1. Zn3ScMg (space group P2_1/m, #11): r2SCAN N(E) within ~0.4 eV of E_F 0.465 states/eV per atom
2. β-W-type InNb3, rhenium replacing indium, 1 in every 8 substituted: r2SCAN N(E) within ~0.4 eV of E_F 1.101 states/eV per atom
3. AlCu2Ti3 (space group P4/mmm, #123), neutral hydrogen in an interstitial position, 24 atoms/cell: TM N(E) within ~0.4 eV of E_F 0.997 states/eV per atom
4. ZnIr4La2Ge3 (space group P-4m2, #115), neutral lanthanum vacancy, 30 atoms/cell: HISS N(E) within ~0.4 eV of E_F 0.377 states/eV per atom
5. Ir3S8 (space group R-3, #148), nitrogen replacing sulfur (3-fold site), 1 in every 24 substituted: r2SCAN+SOC N(E) within ~0.4 eV of E_F 0.209 states/eV per atom
6. L12 Pt3Cr, bismuth replacing platinum, 1 in every 24 substituted: r2SCAN N(E) within ~0.4 eV of E_F 1.007 states/eV per atom, spin polarization P close to the Fermi level 56.99 %, highest spin magnetic moment among all atomic sites 3.296 μB
7. Cu3AsS2Se2 (space group Fmm2, #42): SG4 N(E) within ~0.4 eV of E_F 0.330 states/eV per atom
8. NbVW (space group Imma): HSEsol N(E) within ~0.4 eV of E_F 0.357 states/eV per atom
9. Nb2RuPd5 (space group Pbam): r2SCAN-L N(E) within ~0.4 eV of E_F 0.671 states/eV per atom
10. ordered InAs0.5Sb0.5 (space group P4/nmm, #129), nitrogen replacing arsenic, 1 in every 8 substituted: r2SCAN N(E) within ~0.4 eV of E_F 0.329 states/eV per atom
11. Hf2Si (space group I4/mcm, #140), niobium replacing hafnium, 6.25% Nb-doped: SCAN N(E) within ~0.4 eV of E_F 0.412 states/eV per atom
12. osbornite (TiN), barium replacing titanium, 1 in every 27 substituted: HSE06 N(E) within ~0.4 eV of E_F 0.302 states/eV per atom
13. Sc3CoCu2 (space group P4/mmm), Ta substituting for Sc (14-fold site), 1 in 12: HSE06 N(E) within ~0.4 eV of E_F 0.518 states/eV per atom, spin polarization P close to the Fermi level 7.33 %, total magnetization of the cell 3.255 μB, highest spin magnetic moment among all atomic sites 1.704 μB
14. ordered Ta0.5Nb1.5Ru3 (space group Amm2, #38): r2SCAN N(E) within ~0.4 eV of E_F 0.646 states/eV per atom, mixing enthalpy with respect to I4/mmm Ta2Ru3 and I4/mmm Nb2Ru3 -0.102 meV per atom
15. AlAu4 (space group P2_13, #198): r2SCAN+SOC N(E) within ~0.4 eV of E_F 0.255 states/eV per atom
16. TaMoS3Se (space group Pmc21): MS0 N(E) within ~0.4 eV of E_F 0.424 states/eV per atom
17. Pd4CaP2 (space group P4_2/mnm, #136): HISS N(E) within ~0.4 eV of E_F 0.400 states/eV per atom
18. Y3PdZn3Ge2 (space group P31m), neutral Y vacancy, 54-atom cell: r2SCAN N(E) within ~0.4 eV of E_F 0.383 states/eV per atom
19. Ag10AlCd (space group C2/m): r2SCAN N(E) within ~0.4 eV of E_F 0.267 states/eV per atom, mixing enthalpy with respect to C2/m Ag5Al and C2/m Ag5Cd 1.420 meV per atom
20. GaZr3O (space group Cmcm, #63): PBEsol N(E) within ~0.4 eV of E_F 0.568 states/eV per atom
21. Sc3S4 (space group P-1, #2), phosphorus replacing sulfur (4-fold site), 1 in every 16 substituted: PBEsol N(E) within ~0.4 eV of E_F 0.253 states/eV per atom
22. In3Ti5 (space group P6_3/mcm, #193): PBEsol N(E) within ~0.4 eV of E_F 1.189 states/eV per atom
23. TaZr3Y3N8 (space group R-3m, #166), neutral zirconium vacancy, 30 atoms/cell: r2SCAN+rVV10 N(E) within ~0.4 eV of E_F 0.099 states/eV per atom
24. Sn2AlMgSr (space group I-4m2, #119), neutral nitrogen in an interstitial position, 45 atoms/cell: PBEsol N(E) within ~0.4 eV of E_F 0.374 states/eV per atom
25. ZrSc8N6 (space group R-3, #148), oxygen replacing nitrogen, 16.7% O-doped: HSE06 (remark: doubtful: the average over energy may be far from the value at the Fermi level itself, and can even change the other way) N(E) within ~0.4 eV of E_F 0.309 states/eV per atom
26. CuLa2O4 (space group Cmce, #64), fluorine replacing oxygen (6-fold site), 1 in every 16 substituted: HSE06 N(E) within ~0.4 eV of E_F 0.085 states/eV per atom
27. Sr6Ga9Al13Zn2 (space group C2), middle pair: r2SCAN N(E) within ~0.4 eV of E_F 0.226 states/eV per atom
28. MgCu6O8 (space group Fm-3m), neutral Mg-on-Cu antisite, 30-atom cell: PBEsol N(E) within ~0.4 eV of E_F 0.410 states/eV per atom
29. Ir4FeRu (space group Pmmm, #47): PBEsol N(E) within ~0.4 eV of E_F 1.008 states/eV per atom, spin polarization P close to the Fermi level -0.56 %, highest spin magnetic moment among all atomic sites 2.137 μB
30. Sn3PdSr (space group I4mm, #107): PBEsol N(E) within ~0.4 eV of E_F 0.328 states/eV per atom
31. Cu3Pt (space group P6_3/mmc, #194), gallium replacing platinum, 16.7% Ga-doped: r2SCAN+SOC N(E) within ~0.4 eV of E_F 0.315 states/eV per atom
32. ZrCo2Si2 (space group I4/mmm, #139), iridium replacing cobalt, 25% Ir-doped: r2SCAN N(E) within ~0.4 eV of E_F 0.469 states/eV per atom